Computed values

r2SCAN+rVV10 predicts that trigonal LuMg2S3(10-12) (P-3m1, trigonal) has a surface energy of 0.74 J/m².
r2SCAN meta-GGA predicts that the (01-12) surface of Tl3TeO6 (R3) (remark: perhaps lowered by a distortion) has a surface energy of 0.30 J/m².
r2SCAN meta-GGA gives orthorhombic Ca4HfN4 (Cmcm, orthorhombic) a formation energy of -1.19 eV per atom.
r2SCAN+U predicts that orthorhombic Ac2Cu2O5 (Pbam, orthorhombic) has a density of 9.06 g/cm³ and an energy above competing phases of 5 meV/atom.
r2SCAN+rVV10 predicts that triclinic In3AsSe6 (P-1, triclinic) has a volume of 27.3 Å³ per atom.
r2SCAN+rVV10 gives tetragonal Li2SrSiTe4 (I-42m, tetragonal) a formation energy of -0.99 eV per atom.
r2SCAN+U gives NbVO5 (P4/n) an electronic permittivity of 5.03, a lowest optical vibration at Γ of 87 cm⁻¹, a highest vibration at Γ, with the longitudinal shift of 1026 cm⁻¹, a lowest polar vibration of 181 cm⁻¹ and a static birefringence of 2.82.
r2SCAN meta-GGA gives orthorhombic SmNiH4 (Cmcm, orthorhombic) a shear modulus of 56 GPa and a Young's modulus of 144 GPa.
r2SCANh gives Mg2Ga2(CN2)5 (P-1) a volume of 11.1 Å³ per atom.
r2SCAN+rVV10 predicts that In2SnSe3 (P-3m1) has a net magnetic moment of 0.00 μB per atom.
DFT-LDA predicts that tetragonal OsCu5AgBe3 (P4mm, tetragonal) has a net magnetic moment of 0.00 μB per atom.
Boltzmann equation in r2SCAN gives SrMg(TeO3)2 (P21/c) a share of the lattice thermal conductivity that is tunnelling between modes at 300 K by the Boltzmann equation in r2SCAN of 36.00 %, a ratio of the best direction's lattice thermal conductivity to the worst's at 300 K by the Boltzmann equation in r2SCAN of 1.56, a lattice thermal conductivity in its worst direction at 300 K by the Boltzmann equation in r2SCAN of 0.98 W/(m K), a mean width of the phonons, as a share of their frequency, at 300 K by the Boltzmann equation in r2SCAN of 4.20 % and a mean lattice thermal conductivity in r2SCAN at 300 K of 1.17 W/(m K).
r2SCAN, at 300 K with vibrations predicts that Sr6Mg23In (Fm-3m) has a volume at 300 K with vibrations by r2SCAN of 28.77 Å³ per atom.
the Bethe-Salpeter equation for an X-ray absorption spectrum (on r2SCAN's bands) predicts that trigonal CaCl2O2 (P-3m1, trigonal) has a cross-section at the first peak of the O K edge by the Bethe-Salpeter equation of 4.59 Mb.
r2SCAN+U gives weberite-type Ba2U2O7 a bulk modulus of 112 GPa.
r2SCAN+rVV10 predicts that Pt3S4 (Fmmm) has a formation energy of -0.17 eV per atom.
r2SCAN meta-GGA predicts that tetragonal Zr6RuOs2(1 0 9) (I4/mmm, tetragonal) has a work function of 4.21 eV.
r2SCAN meta-GGA gives monoclinic MgNbVIr3Sb3 (Cm, monoclinic) a net magnetic moment of 0.00 μB per atom.
r2SCAN+rVV10 predicts that cubic Sc2TcCo(1 0 0) (Fm-3m, cubic) has a surface energy of 1.82 J/m².
HSE06 hybrid DFT predicts that orthorhombic CuPtO2 (Pmna, orthorhombic) (temperature: 300) has a share of the heat-carrying phonons' scattering that is by four-phonon collisions at 300 K by the Boltzmann equation in HSE06 of 10.5 % and a free path beyond which half of the heat is carried at 300 K by the Boltzmann equation in HSE06 of 236.3 nm.
AMSET without the carriers' screening of phonons (r2SCAN's bands fitted to HSE06's, with spin-orbit coupling) gives hexagonal CsSnSb (P63mc, hexagonal) (temperature: 600, bands: hse06, carriers: holes, doping: 19) a mobility of holes at 600 K by AMSET of 107 cm²/(V s), a mobility of holes at 600 K by AMSET along the second-best axis of 57 cm²/(V s), a share of polar phonons in the pure crystal's scattering of holes at 600 K of 97 %, a rate at which polar phonons scatter holes in the pure crystal at 600 K of 57.7 per ps, a mobility with 10¹⁹ holes per cm³ at 600 K by AMSET of 79 cm²/(V s) and a conductivity with 10¹⁹ holes per cm³ at 600 K by AMSET of 127 S/cm.
r2SCAN, with independent particles predicts that A15 Mo3Ge has a film's extinction coefficient k at 193 nm of 2.68, a film's refractive index n at 193 nm of 2.00 and a thickness for an optical density of 3 at 193 nm of 39 nm.
r2SCAN meta-GGA gives orthorhombic NiBeP (Pnma, orthorhombic) a formation energy of -0.29 eV per atom.
r2SCAN+rVV10 gives Ag2ZnI4 (Fd-3m) a density of 5.90 g/cm³, an energy above competing phases of 37 meV/atom and a cohesive energy of 2.38 eV/atom.